Q: What does PBEsol ΔSCF on r²SCAN+rVV10 geometries give for an O atom (in C8H13HfO; bonded to C and Hf, and to Hf of the surface) of the adsorbed product of the step O-H* + Hf(MeCp)2Me(OMe) → O-Hf(MeCp)Me(OMe)* + MeCpH on hydroxylated m-HfO2(-111) slab with 2.3 singly coordinated and 2.3 bridge-bonded OH groups per nm² of surface (coverage 0.76 × 10¹⁴ cm⁻²) (remark: its lab check passed, but had no case like this; the product may have lower forms)?
A: The O 1s XPS peak position on a binding-energy scale zeroed at the adsorbate-free surface's vacuum level and calibrated with one measured line is 537.04 eV and the oxygen 1s core-electron binding energy shift (ΔCEBE) from the same level in the substrate is 1.69 eV.

Q: What does DFT-r2SCAN give for Lu-substituted polar orthorhombic ZrO2 with Lu on 18.8% of cation sites and 4.69% of the O sites vacant to compensate it (mechanically free, single Zr26Lu6O61 SQS, monodomain, long axis as 1, polarization as 3, sign of P taken from the fluorite reference) (remark: not checked against measurements; the polar phase is strongly distorted; functionals disagree widely)?
A: The e33 is 0.28 C/m².

Q: What does DFT-r2SCAN give for a Ga atom (bonded to 4 O; 3.34 Å from the defect) at an O vacancy holding one H (charge -1; as H on metal; the missing O was bonded to 3 In; nearest metals In at 1.8 Å, In at 1.9 Å, In at 2.1 Å, Ga at 3.5 Å and In at 3.7 Å) in amorphous In-Ga-Zn-O (In:Ga:Zn = 3:1:1) (remark: not checked against measurements; a learned potential made the glass; it may ionize in a larger cell; metals trap two of the electrons, and in HSE06 such forms are almost never as stable as charge +1; without the cell's charged background, about 0.2 eV higher per unit of positive charge; with the core hole its sign may differ)?
A: The initial-state Ga 1s core-level binding energy shift relative to the Ga average in the defect-free film is 0.07 eV and the defect-induced initial-state shift in the Ga 1s binding energy of the same atom is 0.05 eV.

Task: estimate the r²SCAN-D4//ωB97X-D3(BJ) result for the gas-phase dissociation CuCp(PMe3) → Cu(PMe3) + Cp (remark: not checked against measurements).
Answer: 0 K bond dissociation energy 3.69 eV

Q: What does DFT-HSE06 give for a sulfur-for-oxygen substitution in low quartz (silica) (charge +1, spin 1/2, about C1 symmetry, nucleus: O with 2 Si at 1.62 Å, 3.31 Å from the atom with the most spin)?
A: The ¹⁷O principal hyperfine coupling constant (smallest in magnitude) is -3.41 MHz, the intermediate-magnitude principal value of the ¹⁷O hyperfine tensor is -3.44 MHz, the principal component of A(¹⁷O) with the largest absolute value is -9.51 MHz and the core-polarization contribution to the ¹⁷O isotropic hyperfine coupling constant is 1.41 MHz.

Q: What does RPBE give for a 3-atom In cluster on bare TiN(100) (lowest form found, unreacted with the surface) (remark: the same calculation in r2SCAN+rVV10 missed its lab check)?
A: The energy per atom to break the cluster up completely into isolated adatoms on the surface is 0.43 eV, the energy required to detach a single atom from the cluster onto the bare surface as an isolated adatom is 0.59 eV and the average binding energy per atom of the supported cluster, free-atom reference (positive = bound) is 1.56 eV.

Q: What does r²SCAN+rVV10 give for atomic Cl adsorbed on Si(111), with one CH3 on each top Si atom (coverage of 0.87 × 10¹⁴ cm⁻²) (remark: the gap nearly closes, so it's sensitive to the cell and method)?
A: The total Bader charge summed over the adsorbate atoms, net of nuclear charge is -0.52 e, the VL shift upon adsorption is 1.94 eV and the unsigned net spin moment of the adsorbate by Hirshfeld population analysis is 0.40 Bohr magnetons.

Q: What does DFT (LDA) give for hexagonal wurtzite Al0.67Sc0.33N with a cation-site Ti fraction of 8.33% and an anion-site C fraction of 8.33% (zero stress, single Al28Sc16Ti4C4N44 SQS, monodomain state) (remark: the same calculation in r2SCAN+rVV10 missed its lab check)?
A: The d33 is 54.6 pm/V, the d31 is -18.4 pm/V, the d15 is -1.7 pm/V and the effective piezoelectric coefficient d33,f of a clamped film along c is 21.28 pm/V.

Q: What does optB88-vdW//r²SCAN+rVV10 give for the reaction [S]* + Hf(NO3)4 → NO3* + [S]Hf(NO3)3* at a full inhibitor layer of butanethiol (bound by BuSH → C4H9* + S* + ½ H2; 2.7 per nm²), less one molecule per cell, on W(110) (clean surface) (surface cell area 1.48 nm²) (remark: not checked against measurements; other bonds change too)?
A: The reaction energy to the adsorbed products, relative to the separated reactants is -11.40 eV and the ΔEr for non-interacting reactants going to non-interacting products is -3.83 eV.

Q: What does DFT-r2SCAN give for an O atom (bonded to 2 In and 1 Ga; to 1 In, 1 Ga and 1 Zn without the defect; 2.53 Å from the defect) at an O vacancy holding one H (charge +1; as H on metal; the missing O was bonded to 2 In and 1 Zn; nearest metals In at 1.9 Å, In at 2.0 Å, In at 3.2 Å, Zn at 3.4 Å and In at 3.4 Å) in amorphous InGaZnO4 of low density (5.53 g/cm³) (remark: not checked against measurements; a learned potential made the glass; includes a lasting rearrangement of the glass; without the cell's charged background, about 0.2 eV higher per unit of positive charge; with the core hole its sign may differ)?
A: The initial-state O 1s core-level binding energy shift relative to the O average in the defect-free film is 0.38 eV and the defect-induced initial-state shift in the O 1s binding energy of the same atom is 0.43 eV.

Q: What does DFT-r2SCAN give for a gallium monovacancy neighboring a boron-for-gallium substitution in wurtzite gallium nitride (space group #186) (M_tot = 1 μ_B at q = -2, M_tot = 0 μ_B at q = -3) (remark: such values missed their lab check)?
A: The PL band width W(0 K) for hole capture by the -3 state is 0.29 eV.

Task: estimate the RPBE//rev-vdW-DF2 result for H abstraction from adsorbed cyclopentadiene by the Ir(111) surface to form Cp(ads) and H(ads) (remark: not checked against measurements).
Answer: reaction energy E_rxn, non-interacting separate adsorbates -0.26 eV

Q: What does ωB97M-V//ωB97X-D3(BJ) give for the gas-phase dissociative ionization e⁻ + AlCl2(dmp) → AlCl2⁺ + dmp + 2 e⁻ (dmp: 3-dimethylaminopropyl) (remark: not checked against measurements)?
A: The 0 K thermochemical limit for the reaction is 12.59 eV.

Q: What does DFT-r2SCAN give for F on O's site in α-Ga2O3 (space group R-3c) (charge +1)?
A: The F-Ga bond length (2 nearest Ga atoms) is 2.03 Å, the F–Ga bond-stretching force constant (2 nearest Ga neighbours) is 2.2 eV/Å², the interatomic distance r(F–Ga) to the 3rd through 4th closest Ga atoms is 2.29 Å and the k_stretch(F–Ga) for the 3rd–4th nearest Ga is -0.8 eV/Å².

Task: estimate the scalar-relativistic Hartree-Fock result for a pair of neutral K and Cr atoms in vacuum (CM-frame energies, classical scattering off the repulsive wall of the lowest electronic state found) (remark: not checked against measurements).
Answer: momentum-transfer cross section at 100 eV 3.46 Å², momentum-transfer cross section at 300 eV 1.92 Å², momentum-transfer cross section at 1000 eV 0.964 Å² and momentum-transfer cross section at 3000 eV 0.448 Å²

Task: estimate the ωB97M-V//r²SCAN+rVV10 result for O2 adsorbed on bare Si0.5Ge0.5(100), with buckled dimers (p(2×2)) (coverage 0.82 per nm², reacted: split into O (on Si) and O (on Ge and Si), 1 O-O bond opened) (remark: the same calculation in r2SCAN+rVV10 missed its lab check; one random arrangement of the alloy; other products may be lower).
Answer: adsorption energy with surface reaction, referenced to the gas-phase molecule (exothermic negative) -7.90 eV